DFT results

Within r2SCAN, an O atom (bonded to 4 Ga; to 3 Ga without the defect; 2.28 Å from the defect) at an O vacancy holding two H (charge +2; as one H on metal and a hydroxyl; the missing O was bonded to 3 Ga; nearest metals Ga at 1.8 Å, Ga at 1.9 Å, Ga at 2.2 Å, Ga at 2.8 Å and Ga at 2.9 Å) in Ga2O3 with an amorphous structure (remark: not checked against measurements; a learned potential made the glass; without the cell's charged background, about 0.2 eV higher per unit of positive charge; with the core hole its sign may differ) is found to have an initial-state chemical shift of the O 1s binding energy from its mean in the defect-free film of 1.55 eV and an initial-state ΔBE(O 1s) vs. the same atom without the defect of 0.99 eV.